First-principles data

Task: estimate the r²SCAN result for Cs2PbCl2I2 (space group I4/mmm).
Answer: volume per atom 44 Å^3/atom